Calculated properties

Compound  Method  Remark  Energy change on moving the defect from bulk NiAl to the boundary (negative if energetically favourable) [eV]
diffusion of the pair of substitutional P and a vacancy on Ni sites along the Σ5 (210)[001] symmetric tilt grain boundary in CsCl-type NiAl  DFT (PBEsol)  not checked against measurements; the defect's lowest form includes an antisite, and might come apart  -1.58